Calculated properties

1. monoclinic ZrO2 (P21/c), Ti on Zr's site, charge +1, spin 1/2, about C1 symmetry, nucleus: O with 3 Zr at 2.04 to 2.17 Å, 2.77 Å from the atom with the most spin: r2SCAN on HSE06 geometries (remark: a lower, rearranged state exists; in a test radical the isotropic part was over 25% off the all-electron value) isotropic hyperfine parameter a for ¹⁷O -8.20 MHz, anisotropic part b of the ¹⁷O hyperfine interaction (A∥ = a_iso + 2b) -8.00 MHz
2. alpha-quartz SiO2 (P3221), Y on Si's site, charge +1, spin 1, about C1 symmetry, nucleus: O with 2 Si at 1.61 Å, 2.6 Å from the atom with the most spin: DD-PBE0 on HSE06 geometries (remark: a lower, rearranged state exists) isotropic hyperfine parameter a for ¹⁷O -6.60 MHz, anisotropic part b of the ¹⁷O hyperfine interaction (A∥ = a_iso + 2b) -1.61 MHz, ¹⁷O NQCC -5.50 MHz, Voronoi spin population of the atom 0.016 electrons
3. B4 zinc oxide, point defect Mn_Zn, charge +1, spin 2, about Cs symmetry, nucleus: O with 1 Mn at 1.90 Å and 3 Zn at 2.02 to 2.07 Å, 1.9 Å from the atom with the most spin: DD-PBE0 on HSE06 geometries isotropic hyperfine parameter a for ¹⁷O -5.94 MHz, anisotropic part b of the ¹⁷O hyperfine interaction (A∥ = a_iso + 2b) 2.63 MHz, ¹⁷O NQCC -2.03 MHz, Voronoi spin population of the atom 0.045 electrons
4. polar orthorhombic hafnium oxide (Pca21, no. 29), point defect N_O, charge 0, spin 1/2, on the O site with 3 Hf at a mean 2.10 Å, about C1 symmetry, nucleus: O with 3 Hf at 2.04 to 2.16 Å, 2.67 Å from the atom with the most spin: r2SCAN on HSE06 geometries (remark: the electron may be partly the host's own; in a test radical the isotropic part was over 25% off the all-electron value) isotropic hyperfine parameter a for ¹⁷O -17.0 MHz, anisotropic part b of the ¹⁷O hyperfine interaction (A∥ = a_iso + 2b) -8.18 MHz
5. IGZO (InGaZnO4) (P2/m, no. 10), point defect Se_O, Ga and Zn ordered in rows, charge +1, spin 1/2, on the O site with 2 Ga and 2 Zn at a mean 2.03 Å, about Cs symmetry, nucleus: O with 2 Ga at 1.88 Å and 1 Zn at 2.03 Å, 2.92 Å from the atom with the most spin: r2SCAN on HSE06 geometries (remark: this charge is never the stable one; in a test radical the isotropic part was over 25% off the all-electron value) isotropic hyperfine parameter a for ¹⁷O -23.3 MHz, anisotropic part b of the ¹⁷O hyperfine interaction (A∥ = a_iso + 2b) -7.56 MHz
6. anatase (titanium dioxide), point defect Va_Ti, charge -1, spin 1/2, about Cs symmetry, nucleus: O with 2 Ti at 1.79 to 1.82 Å, 2.62 Å from the atom with the most spin, mean of 2 alike: PBEsol on HSE06 geometries (remark: this charge is never the stable one; the state is in doubt) isotropic hyperfine parameter a for ¹⁷O -6.06 MHz, anisotropic part b of the ¹⁷O hyperfine interaction (A∥ = a_iso + 2b) -2.07 MHz, ¹⁷O NQCC -1.07 MHz, Voronoi spin population of the atom 0.012 electrons
7. hafnon (hafnium silicate), (Va_O + Va_Si) complex, charge -3, spin 1/2, about Cs symmetry, nucleus: O with 1 Si at 1.60 Å and 2 Hf at 2.11 to 2.25 Å, 5.74 Å from the atom with the most spin: hybrid DFT (HSE06) isotropic hyperfine parameter a for ¹⁷O -13.8 MHz, anisotropic part b of the ¹⁷O hyperfine interaction (A∥ = a_iso + 2b) -0.99 MHz, ¹⁷O NQCC -2.78 MHz, quadrupolar asymmetry parameter ηQ 0.53, Voronoi spin population of the atom 0.007 electrons, s contribution to the site's PAW-sphere spin magnetisation 0.001 electrons
8. rutile SnO2 (P42/mnm), F on O's site next to a vacancy of Sn, charge -2, spin 1/2, about C1 symmetry, nucleus: O with 3 Sn at 2.07 to 2.08 Å, 2.63 Å from the atom with the most spin: DD-PBE0 on HSE06 geometries isotropic hyperfine parameter a for ¹⁷O -12.7 MHz, anisotropic part b of the ¹⁷O hyperfine interaction (A∥ = a_iso + 2b) -11.5 MHz, ¹⁷O NQCC 5.82 MHz, Voronoi spin population of the atom 0.061 electrons